Simulation summary

V_As centre in the near-interface region of Al2O3 on cation-terminated In0.5Ga0.5As(001), in In0.5Ga0.5As, 7.9 Å from Al2O3/In0.5Ga0.5As interface 2, lower cation-terminated In0.5Ga0.5As(001) face, site coordinated by 2 Ga and 2 In / HISS (remark: one site in one model; the defect moves or rebonds away from this site; includes a wider rearrangement of the stack; not converged with the cell's size; the same calculation in HSE06 missed its lab check) / effective correlation energy U (negative for negative-U behavior), charge state -2 -0.21 eV
near-interface Si_C in SiO2/4H-SiC (polar faces), 0.4 Å inside 4H-SiC from interface 2, where its C face (000-1) meets SiO2, site bonded to 4 Si / HISS (remark: one site in one model; the same calculation in HSE06 missed its lab check) / effective correlation energy U (negative for negative-U behavior), charge state 0 4.70 eV
V_O near the orthorhombic Hf0.5Zr0.5O2(100)/amorphous SiO2 interface, a-SiO2 side, 3.3 Å from interface 2, site with 2 Si nearest neighbors / HISS (remark: one site in one model; the same calculation in HSE06 missed its lab check) / effective correlation energy U (negative for negative-U behavior), charge state +1 -1.43 eV
Si dangling bond (two Si and one O back bonds) near the interface of ZrO2 on Si(001) with a SiO2 interlayer, depth 0.5 Å in the Si, lower (001) face against SiO2, interface 4 / r²SCAN (remark: one site in one model; the same calculation in HSE06 failed its lab check) / effective correlation energy U (negative for negative-U behavior), charge state 0 0.86 eV
N on O's site in amorphous InGaZnO4 of low density (5.53 g/cm³), at an O site originally bonded to Ga at 1.87 Å, In at 2.11 Å, In at 2.24 Å, In at 2.42 Å / HISS (remark: a learned potential made the glass; not checked against measurements, and a related check on crystals missed; a single hole may be bound too weakly; one site in one model; includes a lasting rearrangement of the glass) / effective electron correlation energy (U) -0.60 eV
N3≡Si• dangling bond near the Si3N4/GaN polar-face interfaces, interface 2 between GaN (N face, (000-1)) and amorphous Si3N4, 5.1 Å into the Si3N4 / HSE (remark: one site in one model; this method missed its lab check) / effective correlation energy U (negative for negative-U behavior), charge state 0 1.32 eV
O vacancy near the interface of m-HfO2(001) on a-SiO2, interface 1 + 3.4 Å into m-HfO2, 3 hafnium neighbours / TASK (remark: one site in one model; a nearby site is lower; a lower state of another sort isn't counted; the same calculation in HSE06 missed its lab check) / effective correlation energy U (negative for negative-U behavior), charge state 0 1.69 eV
self-trapped-hole peroxide state (q = +2) in amorphous Ga2O3, in the few-Å vicinity of a VBM O atom, initially threefold coordinated by Ga (1.80, 1.87, 2.13 Å) / DD-PBE0 (remark: a learned potential made the glass; not checked against measurements, and a related check on crystals missed; a single hole may be bound too weakly; one site in one model) / effective electron correlation energy (U) -1.22 eV
oxygen interstitial (O_i) in amorphous In-Ga oxide with In:Ga = 2:1, peroxide site, bond lengths at q = 0: O(1)–Ga 1.88 Å, O(1)–In 2.39 Å, O(2)–Ga 1.90 Å, O(2)–In 2.23 Å / r²SCAN (remark: a learned potential made the glass; not checked against measurements, and a related check on crystals missed; a single hole may be bound too weakly; one site in one model; a lower form of another sort isn't counted) / effective electron correlation energy (U) -0.78 eV
a Si dangling bond (backed by three O) near the interface of nitrided SiO2 on Si(001), 5.9 Å into the amorphous SiO2 from interface 1 / TASK (remark: one site in one model; the same calculation in HSE06 missed its lab check) / effective correlation energy U (negative for negative-U behavior), charge state 0 1.97 eV
interstitial O2 in an amorphous In–Ga–Zn oxide with atomic ratio In:Ga:Zn = 1:1:4, next to a cavity, relaxed structure at charge 0: triplet O2 bound to Zn through one O at 2.44 Å, second O not metal-bound / r²SCAN (remark: a learned potential made the glass; not checked against measurements, and a related check on crystals missed; one site in one model) / effective electron correlation energy (U) 0.64 eV
one N atom replacing one O atom in amorphous Ga-Zn oxide (Ga:Zn atomic ratio 2:1), O site, first coordination shell in the undefected structure: 2 Ga (1.83, 1.94 Å) + 1 Zn (2.09 Å) / r²SCAN (remark: a learned potential made the glass; not checked against measurements, and a related check on crystals missed; a single hole may be bound too weakly; one site in one model; includes a lasting rearrangement of the glass) / effective electron correlation energy (U) 0.59 eV
N_O defect in a-In-Ga-Zn-O with a cation ratio of In:Ga:Zn = 2:1:3, O position, pre-defect bond distances (Å): 1.86 (Ga), 1.99 (Zn), 2.07 (Zn), 2.24 (In) / DD-PBE0 (remark: a learned potential made the glass; not checked against measurements, and a related check on crystals missed; a single hole may be bound too weakly; one site in one model) / effective electron correlation energy (U) -0.59 eV
vacant O site near the boundary between non-crystalline HfO2 and non-crystalline In3GaZn2O8, 0.5 Å deep in the a-In3GaZn2O8 layer measured from interface 1, bonded to 1 Ga, 1 Hf and 1 Zn / HSE (remark: one site in one model; a lower structure may be missing; this method missed its lab check) / effective correlation energy U (negative for negative-U behavior), charge state +1 -1.24 eV
vacant O site near the boundary between non-crystalline SiO2 and non-crystalline InGaZnO4, a-SiO2 side, 4.3 Å from interface 2, site with 2 Si nearest neighbors / HISS (remark: one site in one model; includes a wider rearrangement of the stack; not converged with the cell's size; the same calculation in HSE06 missed its lab check) / effective correlation energy U (negative for negative-U behavior), charge state +1 -3.60 eV
interstitial O2 in an amorphous In–Ga–Zn oxide with atomic ratio In:Ga:Zn = 3:1:2, void-adjacent site where it sits as triplet O2 in charge state 0, neither O bonded to a metal / HSE (remark: a learned potential made the glass; not checked against measurements, and a related check on crystals missed; one site in one model; includes a lasting rearrangement of the glass) / effective electron correlation energy (U) -0.64 eV
molecular O2 interstitial defect in amorphous GaZnO (Ga/Zn = 1/1), void-adjacent site where it sits as triplet O2 in charge state 0, neither O bonded to a metal / HSE06 (relaxed in HSE06) (remark: a learned potential made the glass; not checked against measurements, and a related check on crystals missed; one site in one model) / effective electron correlation energy (U) 0.17 eV
O interstitial in 1:3:6 (In:Ga:Zn) amorphous In-Ga-Zn oxide, at a site where it rests at charge 0 as a peroxide ion, with O bonded to Ga at 2.25 Å, In at 2.27 Å, and O bonded to Ga at 1.92 Å, Zn at 2.03 Å, Zn at 2.27 Å / HISS (remark: a learned potential made the glass; not checked against measurements, and a related check on crystals missed; a single hole may be bound too weakly; one site in one model) / effective electron correlation energy (U) -0.91 eV
O vacancy near the interface of SiO2 on Si0.5Ge0.5(001) strained to Si, a-SiO2 side, 0.7 Å from interface 2, site with 2 Si nearest neighbors / r²SCAN (remark: one site in one model; includes a wider rearrangement of the stack; the carrier is trapped on other atoms nearby; not converged with the cell's size; the same calculation in HSE06 missed its lab check) / effective correlation energy U (negative for negative-U behavior), charge state -1 -1.21 eV
vacant Ge site near the interface between a pseudomorphic Si0.75Ge0.25 layer and its Si(001) substrate, depth 2.1 Å in Si0.75Ge0.25 from interface 1, 4 Si nearest neighbours / HSE (remark: one site in one model; a nearby site is lower; a lower state of another sort isn't counted; this method missed its lab check) / effective correlation energy U (negative for negative-U behavior), charge state +1 0.04 eV / effective correlation energy U (negative for negative-U behavior), charge state 0 0.65 eV / effective correlation energy U (negative for negative-U behavior), charge state -1 0.02 eV
vacant O site near the boundary between non-crystalline HfO2 and non-crystalline In2O3, a-In2O3 side, 6.5 Å from interface 2, site with 4 In nearest neighbors / HISS (remark: one site in one model; not converged with the cell's size; a lower structure may be missing; the same calculation in HSE06 missed its lab check) / effective correlation energy U (negative for negative-U behavior), charge state +1 -0.73 eV
O interstitial in 2:3:1 (In:Ga:Zn) amorphous In-Ga-Zn oxide, at a site where it rests at charge 0 as a peroxide ion, with O bonded to Ga at 1.91 Å, In at 2.13 Å, and O bonded to Zn at 2.05 Å, In at 2.25 Å, In at 2.62 Å / HSE06 (relaxed in HSE06) (remark: a learned potential made the glass; not checked against measurements, and a related check on crystals missed; one site in one model) / effective electron correlation energy (U) -0.64 eV
N_O defect in a-In-Ga-Zn-O with a cation ratio of In:Ga:Zn = 4:1:1, nearest neighbors of the original O atom: Ga (1.98 Å), Zn (2.05 Å), In (2.11 Å), In (2.21 Å) / HISS (remark: a learned potential made the glass; not checked against measurements, and a related check on crystals missed; a single hole may be bound too weakly; one site in one model; may include the glass's own relaxation; includes a lasting rearrangement of the glass) / effective electron correlation energy (U) -0.95 eV
oxygen interstitial (O_i) in amorphous In-Zn oxide with In:Zn = 2:1, local structure when q = 0: peroxide unit, one O bound to Zn/In/In at 2.08/2.18/2.44 Å, the other to In/In at 2.26/2.27 Å / DD-PBE0 (remark: a learned potential made the glass; not checked against measurements, and a related check on crystals missed; a single hole may be bound too weakly; one site in one model; includes a lasting rearrangement of the glass) / effective electron correlation energy (U) -0.97 eV